Computed values

Within DFT-HSE06, N on O's site next to Zr on Hf's site in HfO2 in Pca21 (charge 0, spin 1/2, on the O site with 3 Hf at a mean 2.10 Å, about C1 symmetry, nucleus: O with 4 Hf at 2.12 to 2.26 Å, 2.8 Å from the atom with the most spin) (remark: the electron may be partly the host's own) is found to have a ¹⁷O Fermi contact term of -8.73 MHz, a ¹⁷O anisotropic hfi parameter (A∥ − a)/2 of -4.22 MHz, a ¹⁷O quadrupolar coupling constant C$_Q$ of -1.13 MHz, a nuclear quadrupole coupling asymmetry η of 0.66, a Voronoi spin population of the atom of 0.025 electrons and a site-projected net spin of s character (PAW sphere) of 0.001 electrons.